compound, symmetry, system, functional, remark, result
Al1 Sc2 Ti1, "P4/mmm, tetragonal", -, r2SCAN, the magnetic order is undecided, net spin moment 0.6 μB per atom
Bi2 Si1 Ta3, "C2/m, monoclinic", -, r2SCAN+rVV10, -, calculated density 12.52 g cm⁻³; energy above the convex hull of competing phases 115 meV/atom; cohesive energy of the solid 6.03 eV per atom; total density of states (TDOS) at EF 0.44 per eV per atom
Cr2 Si1, "Pnma, orthorhombic", -, r2SCAN+rVV10, -, calculated density 5.57 g cm⁻³; cohesive energy of the solid 4.22 eV per atom; total density of states (TDOS) at EF 0.50 per eV per atom
Ba4Sb2Te, I-42d, "light: 638, lifetime: 1, gap: HSE06, bands: semilocal", "a photovoltaic cell's simulation (drift-diffusion, with HSE06's gap and AMSET on r2SCAN's bands)", -, power conversion efficiency under 638 nm laser illumination 43.0 %; open-circuit voltage (VOC) at a laser wavelength of 638 nm 1.02 V; Isc per watt of incident laser power at 638 nm 512 mA/W; fill factor under 638 nm laser illumination 83 %
Ta1 W1, "Fd-3m, cubic", -, r2SCAN, -, formation energy -0.1 eV per atom
C2 Hf1 Zr3, "Imm2, orthorhombic", -, r2SCAN, -, formation energy -0.7 eV per atom
In1 N3 Zn3, "P2, monoclinic", -, r2SCAN, -, net spin moment 0.0 μB per atom
F6 Ni1 Pt1, "Fm-3m, cubic", -, HSE06, -, calculated lowest direct bandgap 3.73 eV